Simulation summary

| compound | case | functional | remark | result |
|---|---|---|---|---|
| gaseous SiH3(hmds) | name: (bis(trimethylsilyl)amino)silane | binary-encounter-Bethe (BEB) theory on G0W0 levels//ωB97X-D3(BJ) | not checked against measurements | total electron ionization cross section at 10 eV 0.108 Å²; total electron ionization cross section at 12 eV 0.900 Å²; total electron ionization cross section at 15 eV 4.29 Å²; total electron ionization cross section at 20 eV 12.4 Å²; total electron ionization cross section at 30 eV 23.3 Å²; total electron ionization cross section at 50 eV 31.4 Å² |
| bare Ir(111) surface | ordered monolayer of the carboxylic acid C11H5F17O2 (R-COOH → RCOO* + ½ H2, R = 1H,1H,2H,2H-perfluorodecyl), coverage 2.62 molecules nm⁻², 1 per surface cell | optB88-vdW on rev-vdW-DF2 geometries | this kind of calculation missed its lab check; such changes were mostly too negative; noisy by about 0.05 eV | ΔΦ -0.98 eV |
| Si-site V near the boundary between SiO2 and polar-face 4H-SiC | in 4H-SiC, 1.3 Å from C-face SiO2/4H-SiC(000-1) interface 2, site coordinated by 4 C | r²SCAN | one site in one model | (+1/0) charge transition level above the VBM of 4H-SiC 0.86 eV; (0/-1) charge transition level above the VBM of 4H-SiC 1.97 eV |
| the reaction HF* → F* + H* on Al/Ir-terminated IrAl(110) precovered with 11.7 F per nm² | 1.02 nm² cell | harmonic transition-state theory on rev-vdW-DF2 | this method missed its lab check on clean surfaces' barriers; the layer has a lower arrangement that the search missed; the surface itself rearranges; counts from the reactant's rearranged layer; the top may be too high, as its layer is in a higher form than the reactant's; may include a further rebuilding of the surface; any barrier to entering the layer is left out | log₁₀ of the reaction probability per gas-surface collision at 300 °C, without blocking by the layer -2.2 |
| bare monoclinic ZrO2(-111) substrate | ordered monolayer of the phosphonic acid C7H9O3P (R-PO(OH)2 → RPO3H* + H*, R = benzyl, H* on a surface anion), coverage 4.51 molecules nm⁻², 2 per surface cell | rev-vdW-DF2 | not checked against measurements; a proton has passed between the heads, so the equation gives their average form | per-molecule reaction energy ΔEr (from the uncoated surface and gaseous reactant, ΔEr < 0 favorable) -2.80 eV; SAM formation energy per area vs the unfunctionalized surface and gas-phase precursor (favorable when negative) -12.6 eV/nm² |
| InP (indium phosphide) | P-on-In antisite neighboring Si at the In position, charge +2, spin 1/2, about Cs symmetry, nucleus: P with 3 P at 2.24 to 2.25 Å, part of the defect, 2.8 Å from the atom with the most spin | PBEsol on HSE06 geometries | the isotropic part lacks core polarization; in a test radical the isotropic part was over 25% off the all-electron value | ³¹P isotropic hyperfine interaction a_iso 1456 MHz; ³¹P anisotropic hyperfine coupling constant b (A∥ = a + 2b) 53.6 MHz |
| NH2(ad) on a Rh(211) slab preloaded with 1.7 acac ligands per nm² | 1.78 nm² cell, acac: acetylacetonate | rev-vdW-DF2 | this method missed its lab check on clean surfaces; the clean surface's cell may differ in width | E_ads − E_ads(clean surface), positive if weaker 0.07 eV |
| α-cristobalite SiO2(101) surface with 4.9 single silanol groups per nm² | band of the symmetric C-H stretch of CH3 bonded to O (one mode per cell) at the reacting site after the step O-H* + Hf(MeCp)2Me(OMe) → O-Hf(MeCp)Me(OMe)* + MeCpH, in-plane cell area of 1.6 nm² | rev-vdW-DF2 | such values missed their lab check in r2SCAN+rVV10; the product may have lower forms | harmonic wavenumber 2911 cm⁻¹ |
| otherwise H-covered Si(111) | band of the Si-B stretch of BH3 bonded to Si (one mode per cell) at the reacting site after the step B2H6(g) → BH3* + BH3(g) (at two neighbouring top atoms (bare Si and bare Si)), 1.2 nm² cell | rev-vdW-DF2 | the product may have lower forms | mean bond distance of the stretching bonds 2.036 Å |
| pristine monoclinic HfO2(001) | N atom (bonded to N, and to O and Hf of the surface) of intact adsorbed N2O, adsorbed at a surface density of 0.95 × 10¹⁴ per cm² | PBEsol ΔSCF on r2SCAN+rVV10 geometries | its lab check passed, but had no case like this; the surface is metastable, as it has a lower form; less sure, as electrons probably drifted into a level that the hole pulls down | BE(N 1s) relative to E_vac of the surface prior to adsorption (single-line experimental calibration) 406.97 eV |
| Ti(CH3)Cl3 + HI → TiCl3I + CH4 (gas-phase protonolysis) | - | transition-state theory with Eckart tunneling on CCSD(T)//ωB97X-D3(BJ) | the same calculation in ωB97M-V missed its lab check on rates; its basis overbinds saddles with such heavy atoms, so the barrier is probably too low | log10 rate constant (cm3 molecule-1 s-1, 100 °C, high-P limit) -22.5; log10 rate constant (cm3 molecule-1 s-1, 200 °C, high-P limit) -20.6; log10 rate constant (cm3 molecule-1 s-1, 300 °C, high-P limit) -19.4; log10 rate constant (cm3 molecule-1 s-1, 400 °C, high-P limit) -18.5 |
| amorphous Ga-Zn oxide (Ga:Zn = 5:1) | O atom (bonded to 3 Ga; 2.94 Å from the defect) at an O vacancy (charge +2; the missing O was bonded to 3 Ga; nearest metals Ga at 2.1 Å, Ga at 2.6 Å, Ga at 2.7 Å, Ga at 2.9 Å and Ga at 3.8 Å) | LAK on r2SCAN geometries | such values missed their lab check; a learned potential made the glass; includes a lasting rearrangement of the glass | ¹⁷O NMR quadrupolar coupling parameter C_Q 6.36 MHz |
| amorphous mixed oxide of indium, gallium and zinc in the atomic proportions 1:3:2 | O atom (bonded to 3 Ga and 1 Zn; to 2 Ga and 1 Zn without the defect; 3.31 Å from the defect) at an O vacancy (charge 0; the missing O was bonded to 1 In and 2 Ga; nearest metals Ga at 1.8 Å, In at 1.8 Å, Ga at 2.8 Å, Ga at 3.3 Å and Zn at 3.3 Å) | r²SCAN | such values missed their lab check; a learned potential made the glass | ¹⁷O NMR quadrupolar coupling parameter C_Q -3.52 MHz; electric-field-gradient (EFG) asymmetry η 0.84 |
| Cl-modified W(110) (7.1 Cl nm⁻² added to the bare surface) | recoil ejection of WCl from the surface, 12.68 eV outward recoil normal to the surface applied to all of WCl including shared ligands, one trajectory, 10 W-W, 1 W-Cl, 2 Cl-W bonds to the surface, W 1.93 Å below the highest atom, A = 0.85 nm², T = 0 K | r2SCAN molecular dynamics | - | WCl center-of-mass kinetic energy along the surface normal at 16.15 fs 11.25 eV; WCl center-of-mass kinetic energy along the surface normal at 33.79 fs 8.59 eV; WCl center-of-mass kinetic energy along the surface normal at 53.72 fs 6.47 eV; WCl center-of-mass kinetic energy along the surface normal at 76.16 fs 4.84 eV; WCl center-of-mass kinetic energy along the surface normal at 101.92 fs 3.29 eV; WCl center-of-mass kinetic energy along the surface normal at 136.14 fs 1.91 eV |
| initial complex formed between Rh(NH2)3F3 and NH3 in the gas phase before protolytic cleavage to Rh(NH2)4F2 and HF | spin multiplicity 2 | ωB97M-V//ωB97X-D3(BJ) | not checked against measurements; spin-contaminated | H_rel (298 K, separated reactants as zero) -52.8 kJ/mol |
| W(NtBu)2(NMe2)2 adsorbed on bare MgO(100) | undissociated, 0.57 molecules/nm² | rev-vdW-DF2//r2SCAN+rVV10 | not checked against measurements | adsorption energy E_ads (negative = exothermic) -1.30 eV |